First-principles data

| compound | symmetry | system | theory | result |
|---|---|---|---|---|
| Al2Cu3Pd4 (109) | I4/mmm | - | PBEsol | surface energy γ 1.69 J/m² |
| Sn4CaTe5 | R-3m | temperature: 900, bands: hse06, carriers: electrons, doping: 19 | strained cells' levels (r²SCAN, without spin-orbit coupling) | deformation potential Ξ of the conduction band 3.6 eV |
| magnesium scandium selenide spinel | - | - | TASK | computed TASK lowest direct band gap minus fundamental band gap 0.00 eV |
| Li2TiSiO5 | Pnma | temperature: 300 | Boltzmann equation in r²SCAN | average lattice thermal conductivity at 300 K (r2SCAN) 3.8 W/(m K); r2SCAN BTE phonon thermal conductivity κph in the direction of poorest heat conduction at 300 K 2.93 W/(m K); max-to-min anisotropy ratio of the phonon thermal conductivity at 300 K from r²SCAN BTE calculations 1.61; average relative linewidth ⟨Γ/ω⟩ at 300 K from the r2SCAN phonon Boltzmann equation 5.74 %; wave-like tunneling fraction of the lattice thermal conductivity at 300 K from the Boltzmann transport equation with r2SCAN 20.49 % |